First-principles data

According to PBEsol, a (100)-oriented surface of K2NaI3 (Immm, #71) (film thickness 4.8 Å) has a surface energy per unit area of 0.15 J/m^2.

At the GAM level, a (11-20)-oriented surface of ordered Sn0.5Ge1.5C (P3m1, #156) (film thickness 7.2 Å) shows a DOS within ~0.2 eV of E_F of 0.316 states/eV per atom.

At the HSE06 level, the (001) surface of HfNbSn (I4/mmm) (7.6 Å film) shows a work function Φ of 3.86 eV.

At the LDA level, a (100)-oriented surface of Zr2Pt2Ga (C2/c, #15) (film thickness 17.7 Å) shows a work function Φ of 3.67 eV.

At the r2SCAN level, bismuth substituting for tin (next to 2 Ag, 6 Cu and 4 Ni) in Ni4AgCu4Sn3 (Cm, #8) (1 in every 9 substituted) shows a DOS within ~0.4 eV of E_F of 0.474 states/eV per atom.

According to PET-OMat-S (machine-learned potential), Co2PdNi5 (R3m, #160) has an elastic stiffness c44 of 77.28 GPa, a Hill-averaged Poisson ratio of 0.291, a longitudinal wave velocity of the polycrystalline aggregate of 5.691 km s⁻¹, a shear sound speed (polycrystalline) of 3.092 km s⁻¹ and a Θ_D (elastic) of 455.3 K.

According to optB88-vdW, a 2D form of Bi3Te4 (remark: doubtful) has a DOS within ~0.4 eV of E_F of 0.435 states/eV per atom.

At the PBEsol level, Fe2Rh3Cu (P-3m1, #164) shows a wavenumber of the lowest-lying optical phonon at the Brillouin zone centre (negative if imaginary) of 73.40 1/cm.

According to r²SCAN+rVV10, Au substituting for Ni (site 4 of 4) in Ni9Sn2Sb (P4/mmm) (1 in 36) (remark: doubtful: it includes the strain energy of another functional's geometry) has an energy of substitution of 0.90 eV.

At the PBEsol level, LaAuZn2 (Cmcm) shows a cell volume per atom of 19.9 Å³ per atom.

According to r2SCAN, a (11-20)-oriented surface of Ta3W3Mo (R3m, #160) (film thickness 9.0 Å) has an average nearest-neighbor distance of 2.697 Å, a slab thickness between the outermost nuclei of 6.882 Å and a separation of the closest pair of atoms of 2.656 Å.

According to PBEsol, Pd14InSb (P4/mmm) has a DOS within ~0.4 eV of E_F of 1.103 states/eV per atom.

According to BEEF-vdW, Y8Ir6CuAu (I4/mmm, #139) has a calculated electronic band gap of 0.00 eV.

According to r²SCAN+SOC, TaRhCuGa (F-43m) (remark: doubtful: it includes the strain energy of another functional's geometry) has a heat of formation of -0.35 eV/atom.

At the HISS+SOC level, a (110)-oriented surface of Cs2Zn2STe2 (C2/m, #12) (film thickness 8.2 Å) shows a calculated E_g (direct) of 3.149 eV.

At the r²SCAN+D3(BJ) level, a (110)-oriented surface of Sr2Ta2O7 (C2/m, #12) (film thickness 11.2 Å) shows an electron affinity χ of 1.72 eV.